Calculated properties

reduced-density amorphous InGaZnO4 (ρ = 4.75 g cm⁻³), Zn atom (neighbours O at 1.92, 1.96 and 1.98 Å; H at 1.62 Å; nearest metal Zn at 2.74 Å; 1.62 Å from the defect) at interstitial H (charge -1; as H on metal; nearest metals Zn at 1.6 Å, Zn at 1.7 Å, Ga at 3.7 Å, In at 3.8 Å and Zn at 3.9 Å) by r2SCAN ΔSCF (remark: not checked against measurements; a learned potential made the glass; usually not the lowest form at this charge; includes a lasting rearrangement of the glass; without the cell's charged background, about 0.2 eV higher per unit of positive charge) → Zn 2p binding energy relative to the average for zinc in the defect-free film -0.24 eV
amorphous 1:3:6 indium-gallium-zinc oxide, Zn atom (neighbours O at 1.90, 2.00, 2.02 and 2.04 Å; nearest metal Zn at 2.97 Å), defect-free, quenched sample 1 by r2SCAN ΔSCF (remark: not checked against measurements; a learned potential made the glass) → Zn 2p binding energy relative to the average for zinc in the defect-free film -0.07 eV
amorphous In-Zn oxide (In:Zn = 1:5), Zn atom (neighbours O at 1.89, 1.96 and 2.00 Å; H at 1.71 Å; nearest metal Zn at 2.77 Å; 1.71 Å from the defect) at an O vacancy holding one H (charge +1; as H on metal; the missing O was bonded to 1 In and 3 Zn; nearest metals Zn at 1.9 Å, Zn at 2.0 Å, In at 2.4 Å, Zn at 2.8 Å and Zn at 3.1 Å) by r2SCAN ΔSCF (remark: not checked against measurements; a learned potential made the glass; without the cell's charged background, about 0.2 eV higher per unit of positive charge) → Zn 2p binding energy relative to the average for zinc in the defect-free film 0.34 eV
amorphous 2:1:1 indium-gallium-zinc oxide, Zn atom (neighbours O at 1.95, 2.00 and 2.01 Å; H at 1.65 Å; nearest metal Zn at 3.02 Å; 1.65 Å from the defect) at an O vacancy holding one H (charge -1; as H on metal; the missing O was bonded to 1 In, 1 Ga and 2 Zn; nearest metals In at 1.8 Å, Zn at 2.0 Å, Zn at 2.3 Å, Ga at 2.7 Å and Ga at 3.5 Å) by HSE06 ΔSCF on r2SCAN geometries (remark: not checked against measurements; a learned potential made the glass; it may ionize in a larger cell; metals trap two of the electrons, and in HSE06 such forms are almost never as stable as charge +1; without the cell's charged background, about 0.2 eV higher per unit of positive charge) → Zn 2p binding energy relative to the average for zinc in the defect-free film 0.29 eV
a-In-Zn-O (cation ratio In:Zn = 1:3), Zn atom (neighbours O at 1.92, 1.95 and 1.99 Å; H at 1.61 Å; nearest metal Zn at 2.50 Å; 1.61 Å from the defect) at an O vacancy holding one H (charge +1; as H on metal; the missing O was bonded to 1 In and 3 Zn; nearest metals Zn at 1.7 Å, In at 2.1 Å, Zn at 2.2 Å, Zn at 2.5 Å and Zn at 3.1 Å) by r2SCAN ΔSCF (remark: not checked against measurements; a learned potential made the glass; without the cell's charged background, about 0.2 eV higher per unit of positive charge) → Zn 2p binding energy relative to the average for zinc in the defect-free film 0.24 eV
amorphous 5:1:3 indium-gallium-zinc oxide, Zn atom (with a share of the trapped electrons; neighbours O at 1.97, 2.02 and 2.04 Å; nearest metal Zn at 2.51 Å; 1.67 Å from the defect) at an O vacancy (charge 0; the missing O was bonded to 2 In and 2 Zn; nearest metals Zn at 1.7 Å, Zn at 1.8 Å, In at 2.4 Å, In at 2.7 Å and Zn at 2.7 Å) by HSE06 ΔSCF on r2SCAN geometries (remark: not checked against measurements; a learned potential made the glass) → Zn 2p binding energy relative to the average for zinc in the defect-free film -0.01 eV
amorphous 2:3:1 indium-gallium-zinc oxide, Zn atom (neighbours O at 1.99, 2.00, 2.06, 2.19 and 2.22 Å; nearest metal Zn at 2.76 Å), defect-free, quenched sample 2 by HSE06 ΔSCF on r2SCAN geometries (remark: not checked against measurements; a learned potential made the glass) → Zn 2p binding energy relative to the average for zinc in the defect-free film -0.06 eV
wurtzite zinc oxide, F_O-N_O complex, charge 0, atom: Zn with 1 N at 1.88 Å, 2 O at 1.96 Å and 1 F at 2.32 Å, 1.9 Å from the defect by HSE06 ΔSCF on r2SCAN geometries (remark: such values missed their lab check, which had only other elements) → Zn 2p binding energy shift with respect to the pristine bulk -0.06 eV
amorphous 1:1:2 indium-gallium-zinc oxide, Zn atom (neighbours O at 1.88, 1.88 and 1.97 Å; nearest metal Zn at 2.84 Å; 2.76 Å from the defect) at an O vacancy (charge +2; the missing O was bonded to 1 In and 3 Zn; nearest metals In at 2.1 Å, Zn at 2.3 Å, Zn at 2.5 Å, Zn at 2.8 Å and Ga at 3.4 Å) by HSE06 ΔSCF on r2SCAN geometries (remark: not checked against measurements; a learned potential made the glass; without the cell's charged background, about 0.2 eV higher per unit of positive charge) → Zn 2p binding energy relative to the average for zinc in the defect-free film 0.74 eV
amorphous 4:2:3 indium-gallium-zinc oxide, Zn atom (neighbours O at 1.92, 1.98, 2.13 and 2.29 Å; H at 1.69 Å; nearest metal Ga at 2.99 Å; 1.69 Å from the defect) at interstitial H (charge -1; as H on metal; nearest metals Zn at 1.7 Å, In at 2.0 Å, Ga at 2.5 Å, Zn at 3.0 Å and In at 3.1 Å) by LAK ΔSCF on r2SCAN geometries (remark: not checked against measurements; a learned potential made the glass; usually not the lowest form at this charge; includes a lasting rearrangement of the glass; without the cell's charged background, about 0.2 eV higher per unit of positive charge) → Zn 2p binding energy relative to the average for zinc in the defect-free film -0.08 eV
amorphous 5:1:6 indium-gallium-zinc oxide, Zn atom (neighbours O at 1.93, 1.96, 1.99 and 2.02 Å; nearest metal Zn at 2.76 Å), defect-free, quenched sample 3 by LAK ΔSCF on r2SCAN geometries (remark: not checked against measurements; a learned potential made the glass) → Zn 2p binding energy relative to the average for zinc in the defect-free film -0.11 eV
amorphous InGaZn4O7 with an amorphous Al2O3 overlayer, Zn atom (bonded to 3 O at 1.86 to 1.93 Å; 3.3 Å from the defect's centre; 1.6 Å into the amorphous InGaZn4O7 from the interface) at an O vacancy with 2 N in place of 2 O beside it (charge 0; 1.3 Å into the amorphous Al2O3 from the interface) in a stack by PBEsol ΔSCF on HSE06 geometries (remark: atoms' shifts narrowly missed their lab check; one small model of the interface; includes a wider rearrangement of the stack; atoms move off their sites) → defect-induced shift in the Zn 2p binding energy of the same atom 0.30 eV, initial-state contribution to the Zn 2p core-level shift relative to the same atom without the defect 0.58 eV, final-state contribution to the Zn 2p core-level shift relative to the same atom without the defect -0.28 eV